Simulation summary

crystal & space group & functional & remark & mixing enthalpy with respect to R-3m Bi2Se2Te and R-3m Bi2S2Te [meV per atom] \\
\hline
Bi6Se4S2Te3 & Cm & HSE06+D3 & - & 0.772 \\
Bi6SeS5Te3 & Cm & PBEsol0 & doubtful: it includes the strain energy of another functional's geometry & 0.334 \\